| crystal | symmetry | system | theory | remark | result |
|---|---|---|---|---|---|
| tetragonal yttrium oxychloride | P4/nmm | biaxially strained by +3% in the (001) plane | DFT-PBEsol | - | orientationally averaged effective hole mass (harmonic average) 1.022 m_0; E_strain 11.27 meV per atom; mean in-plane normal stress in the tension-positive convention 3.634 GPa |
| BaSrHf2O6 | P4/mmm | - | DFT-PBE | doubtful | orientationally averaged effective hole mass (harmonic average) 1.235 m_0 |
| Sc6InN7 | Immm | - | AM05 | - | orientationally averaged effective hole mass (harmonic average) 0.384 m_0 |
| GeBr4 | P21/c | - | revTPSS | doubtful | orientationally averaged effective hole mass (harmonic average) 3.261 m_0 |